gas-phase abstraction Ni(tmeda)Cl2 + CH3 → Ni(CH3N(CH3)CH2CHN(CH3)CH3)Cl2 + CH4, tmeda: tetramethylethylenediamine / PBE0-D3(BJ)//ωB97X-D3(BJ) (remark: the same calculation in ωB97M-V missed its lab check on activation energies; spin-contaminated) / ΔH‡(298 K) relative to separated reactants on the doublet surface 26.0 kJ/mol
vacancy of W in free-standing monolayer WSe2 (2H) under 2% biaxial compression / rev-vdW-DF2 / most stable charge state for EF at midgap 0.00 e
half-monolayer (2×1) phase of O in triply coordinated sites on Mo(110), C atom (bonded to 3 H and Al; one of 2 alike) of intact adsorbed AlMe3, 0.89 nm⁻² coverage / r²SCAN+rVV10 (remark: at best metastable, as a reacted form is lower) / shortest C–H bond 1.09 Å / maximum bond distance r_max(C–H) 1.10 Å / bond distance R(C–Al) 1.95 Å / z − z(top heavy atom of the adsorbate-free surface) 2.9 Å
bare (100) face of TiN, MoO2Cl2 adsorbed on a full inhibitor layer of pivalic acid (bound by tBuCOOH → C5H9O2* + ½ H2; 3.9 per nm²), less one molecule per cell,, 1.78 nm² of surface per supercell / r²SCAN+rVV10 (remark: not checked against measurements; it binds more strongly between the inhibitors; the adsorbed precursor is ionized, so this holds only at about one per cell) / adsorption energy of the intact molecule, negative when bound -0.81 eV
a-Al2O3 with an OH site density of 7.2 sites/nm², reaction O-H* + SiMe3(NMe2) → O-SiMe3* + HNMe2 (SiMe3(NMe2) = (dimethylamino)trimethylsilane), 1.11 nm² supercell, gas pressure 10 Pa / transition-state theory on HSE06-D3(BJ)//r²SCAN+rVV10 (remark: r2SCAN+rVV10 missed its lab check on sticking probabilities; a higher saddle may lie on the way; one patch of a glass that a learned potential made; the saddle may be that of another motion; the slab has a lower form) / activation energy for reaction out of the adsorbed state from the Arrhenius equation at 250 °C 0.80 eV / decadic logarithm of the rate coefficient in s⁻¹ for reaction out of the adsorbed state at 250 °C 5.5 / lg(k_rev/s⁻¹), T = 250 °C 12.6 / base-10 logarithm of the reactive sticking coefficient, 250 °C -5.0
free-standing Hf0.5Zr0.5O2 slab (parent phase: tetragonal P42/nmc, orientation: (001), cation layers: 6), (hkl) in the 3.6 × 3.6 × 5.2 Å cell setting, Hf/Zr ordered in alternate planes, in-plane εxx = εyy = -1.5%, no adsorbates / HSE06 on r²SCAN+rVV10 geometries (remark: not checked against measurements; the k-mesh can miss a band edge) / mean ionization potential (IP) of the top and bottom surfaces 8.55 eV / χ (mean of both faces) 3.21 eV / computed band-gap energy (counting any surface states) 5.3 eV
amorphous indium gallium zinc oxide with an atomic ratio of In:Ga:Zn = 3:1:2, O atom (bonded to 1 In, 1 Ga and 2 Zn at 1.90 to 2.48 Å), pristine, quenched model 5 / HSE06 on r²SCAN geometries (remark: such values missed their lab check; a learned potential made the glass) / NQCC C_Q for ¹⁷O 3.46 MHz
CH2CH adsorbed on the Al/Rh termination of RhAl(110) / r²SCAN+rVV10//rev-vdW-DF2 (remark: the same calculation in rev-vdW-DF2 missed its lab check) / energy of formation from CH4(g) and H2(g) 2.16 eV
bare (111) face of copper, reaction Hf(NMe2)4 → Hf(NMe2)3* + NMe2* (Hf(NMe2)4 = tetrakis(dimethylamido)hafnium) at a full inhibitor layer of butanethiol (bound by BuSH → C4H9S* + ½ H2; 6.1 per nm²), 1.48 nm² of surface per supercell / rev-vdW-DF2//r²SCAN+rVV10 (remark: not checked against measurements; a surface atom is drawn up, over an unknown barrier; from a constrained structure, not a true saddle; its electronic state is in doubt) / ΔE‡ relative to the separated reactants 3.36 eV / activation barrier from the adsorbed state 3.81 eV
amorphous GaZnO_x (Ga/Zn = 1/1), O atom (bonded to 1 Ga and 2 Zn; to 1 Ga and 3 Zn without the defect; 2.76 Å from the defect) at interstitial H (charge -1; as a hydroxyl; nearest metals Ga at 2.5 Å, Ga at 2.5 Å, Zn at 2.5 Å, Zn at 2.6 Å and Zn at 2.8 Å) / LAK on r²SCAN geometries (remark: such values missed their lab check; a learned potential made the glass; metals trap two of the electrons, and in HSE06 such forms are almost never as stable as charge +1) / NQCC C_Q for ¹⁷O 4.73 MHz
Pt cluster with 5 atoms on Ir(111), energetically best arrangement flat on the substrate / r²SCAN+rVV10 / r_min(Pt-Pt) within the cluster 2.62 Å / shortest distance to a surface Ir atom 2.59 Å / net Bader charge of the cluster -0.61 e / net Hirshfeld spin moment of the cluster 0.0 μB / adhesion energy relative to the free cluster frozen in its supported geometry (positive = bound) 14.44 eV
4H-silicon carbide, interstitial B, 4H polytype, charge +1, atom: C with 1 B at 1.74 Å and 4 Si at 1.93 to 1.97 Å, 1.7 Å from the defect / r²SCAN ΔSCF (remark: such values missed their lab check) / C 1s XPS chemical shift vs. the equivalent site in the defect-free crystal 1.42 eV / C 1s XPS chemical shift vs. the mean of all carbon sites in the defect-free crystal 1.39 eV / C 1s BE shift due to initial-state effects, relative to the same lattice site in the pristine bulk 1.56 eV / final-state term of the C 1s CLS (referenced to the equivalent site in the defect-free bulk) -0.14 eV
gaseous Ir(CO)⁻, singlet, anion of: carbonyliridium / ωB97X-D3(BJ) / Ir–C distance 1.717 Å
gaseous VO(OMe), name: methoxooxovanadium / ωB97M-V//ωB97X-D3(BJ) (remark: not checked against measurements; unsure, as CCSD(T) disagrees) / vertical ionization energy 8.57 eV / adiabatic ionisation potential (AIP) 7.81 eV
gaseous AuCl(PMe3), name: chloro(trimethylphosphine)gold / binary-encounter-Bethe (BEB) theory on Hartree-Fock orbitals with an ωB97M-V threshold (remark: not checked against measurements; Hartree-Fock's electronic state may differ from DFT's) / σ_ion (total, electron impact, 70 eV) 20.9 Å² / σ_ion (total, electron impact, 100 eV) 20.3 Å² / σ_ion (total, electron impact, 200 eV) 16.1 Å² / σ_ion (total, electron impact, 500 eV) 9.45 Å² / σ_ion (total, electron impact, 1000 eV) 5.73 Å²
adsorbed layer of SiH on Si-terminated Mo3Si(110), slab area 1.35 × 10⁻¹⁴ cm² per cell / optB88-vdW//rev-vdW-DF2 (remark: not checked against measurements) / E_form per adsorbate (mean, 14.0 nm⁻², reference states SiH4(g), H2(g)) -0.09 eV
Cu_6 on H-terminated Ge(100)-(2×1), one H per dimer atom, best structure from the search, no reaction with the substrate / HSE06+D3(BJ)//r²SCAN+rVV10 (remark: the same calculation in r2SCAN+rVV10 missed its lab check; a larger cell may hold a lower, longer shape; rests on an intact structure that is metastable against reacting with the surface; the program warned about an electronic state) / cohesive energy per atom of the adsorbed cluster, including its bonding to the surface, vs. free atoms (positive = bound) 2.34 eV / energy to split into supported clusters of 4 and 2 atoms 1.21 eV
monoclinic HfO2 (P21/c), interstitial W, charge -3, spin 1/2, about C1 symmetry, nucleus: O with 4 Hf at 2.18 to 2.29 Å and 1 W at 2.23 Å, 2.23 Å from the atom with the most spin / DD-PBE0 on HSE06 geometries (remark: this charge is never the stable one) / ¹⁷O A_iso -41.7 MHz / anisotropic ¹⁷O hyperfine coupling constant b (A∥ = a + 2b) -3.61 MHz / e²qQ/h for ¹⁷O -1.90 MHz / N↑ − N↓ in the atom's Voronoi cell 0.025 electrons
methylated amorphous SiO2 with 2.8 × 10¹⁴ Si-CH3/cm² and 1.4 × 10¹⁴ OH/cm² (SiOCH model), reaction C-H* + RuO4 → C-(RuO4·H)* at a full inhibitor layer of butylphosphonic acid (bound by BuPO3H2 + OH* → PC4H10O3* + H2O; 0.7 per nm²), 1.45 nm² of surface per supercell / HSE06-D3(BJ)//r²SCAN+rVV10 (remark: not checked against measurements; one patch of a glass that a learned potential made; the slab may have a lower form) / ΔE‡ relative to the separated reactants 0.78 eV / activation barrier from the adsorbed state 1.26 eV / shift of the transition-state energy by the inhibitor, inhibited less uninhibited surface, each at its best site 0.18 eV / energy of the adsorbed products relative to the separated reactants -1.73 eV
GSF configuration at 50% of the 1/6[11-2] slip vector on (111) in a chemically disordered fcc Cu0.917Ag0.083 alloy, neglecting segregation / PBEsol on r²SCAN geometries (remark: not checked against measurements) / GSFE 167 mJ/m²
S-site P in free-standing GaS single layer / r²SCAN+rVV10 + SOC (remark: such values missed their lab check) / (+1/0) thermodynamic transition level above the valence band edge -0.11 eV / (+1/0) thermodynamic transition level below the conduction band edge 2.91 eV / ε(+1/0) − E_vac -6.60 eV / (0/-1) thermodynamic transition level above the valence band edge 1.12 eV / (0/-1) thermodynamic transition level below the conduction band edge 1.69 eV / ε(0/-1) − E_vac -5.37 eV
molybdenite (molybdenum disulfide) (#194), interstitial Mn, chemical potentials referenced to the elemental phases / r²SCAN+rVV10 with HSE06 band edges (remark: a lower state may be missing; not checked against measurements) / formation energy with the Fermi level at midgap 0.49 eV / stable charge state q at midgap EF 2 e
Al adatom on Al-terminated L12 Al3Sc(210), unreconstructed surface, lowest-energy termination / RPBE + transition-state theory with r²SCAN vibrations (remark: the same calculation in r2SCAN missed its lab check on pure metals' adatoms; this ideal face wouldn't be stable in equilibrium) / lg D_defect (D in cm²/s, 300 °C, ⊥ [001]) -14.4
diamond cubic silicon (#227), interstitial Nb, charge 0, spin 1/2, about C3v symmetry, nucleus: Si with 4 Si at 2.32 to 2.48 Å and 1 Nb at 2.46 Å, 2.46 Å from the atom with the most spin, mean of 3 alike / DD-PBE0 on HSE06 geometries (remark: sensitive to the k-mesh; rough, as it's sensitive to the k-mesh; the isotropic part lacks core polarization) / ²⁹Si isotropic hyperfine coupling constant 6.49 MHz / silicon-29 dipolar hyperfine coupling constant (A∥ − A_iso)/2 -0.68 MHz
AuAl2 (Fm-3m), off-center O on Au's site / r²SCAN + defect scattering theory (remark: not checked against measurements; spin-orbit coupling would change it) / specific residual resistivity (dilute limit) 15.2 μΩ cm per at.%
unsupported (110) slab of rutile TiO2 (space group P42/mnm) containing 4 cation layers, (2×1) surface cell of 38 Å², 1 NH3 adsorbed per side / r²SCAN+rVV10 (remark: the same calculation in HSE06 missed its lab check; sensitive to the arrangement of H; the k-mesh can miss a band edge) / ionization energy from the bulk VBM averaged over both surfaces 5.59 eV
Cl-terminated Si0.5Ge0.5(100)-(2×1) (one Cl per dimer atom) after adsorption of 6.5 O atoms/nm², removal of one surface atom as SiCl(g), periodic surface cell, 1.23 nm² in area / HSE06//r²SCAN+rVV10 (remark: not checked against measurements; a rebuilt layer, which a real surface needn't reach; an upper bound; one random arrangement of the alloy) / removal energy at the easiest site found, with any ligands taken from the surface 4.75 eV
amorphous indium gallium zinc oxide with an atomic ratio of In:Ga:Zn = 4:2:3, O atom (bonded to 1 In and 2 Ga; 2.10 Å from the defect) at an O vacancy holding two H (charge +2; as one H on metal and a hydroxyl; the missing O was bonded to 3 In; nearest metals In at 2.1 Å, In at 2.5 Å, Zn at 2.8 Å, In at 2.9 Å and Zn at 3.4 Å) / HSE06 on r²SCAN geometries (remark: such values missed their lab check; a learned potential made the glass) / NQCC C_Q for ¹⁷O 4.27 MHz
HfO2:C (6.25 cat%) in the monoclinic P21/c phase, cell and ions relaxed to zero stress, single Hf30C2O64 SQS cell / PBEsol (remark: not checked against measurements) / minimum pseudocubic lattice parameter 5.128 Å / intermediate pseudocubic lattice constant 5.140 Å / largest of the three pseudocubic cell lengths 5.289 Å
amorphous Si3N4 bearing 4.3 NH2 groups and 4.3 NH groups per square nanometer, Cl atom (bonded to Si; accepting an H bond from N; one of 2 alike) of intact adsorbed SiCl4, 0.86 nm⁻² coverage / r²SCAN ΔSCF on r²SCAN+rVV10 geometries (remark: its lab check passed, but had no case like this; one small patch, and a learned potential made the glass; the surface is metastable, as it has a lower form; a bond of the surface opens) / Cl 2p3/2 XPS binding energy referred to the vacuum level of the surface before adsorption and calibrated to a single measured peak 203.30 eV
transition state of the gas-phase oxygen transfer RhCl(CO) + N2O → RhOCl(CO) + N2, along the triplet reaction path / ωB97X-D3(BJ) / absolute frequency of the imaginary mode 563 cm^-1 / r(Rh-N) for the shorter additional inter-reactant bond 2.28 Å / Rh–N Mayer bond order (shorter extra bond linking the reactants) 0.22 / length of the longer additional bond between the reactants (Rh-N) 3.26 Å / Mayer bond order of the longer additional Rh-N bond between the two reactants 0.13 / Hirshfeld charge of the first reactant fragment 0.05 e
the gas-phase reaction NbBr5 + NH3 → NbBr4(NH2) + HBr / r²SCAN-D4//PBE0-D3(BJ) (remark: not checked against measurements) / ΔrH(298 K) 29.7 kJ/mol